Simulation summary

Calculations on Cs2MnFeCl6 (#164) with r2SCAN+U+rVV10 yield a density of 3.59 g/cm³ and an energy above competing phases of 0 meV/atom.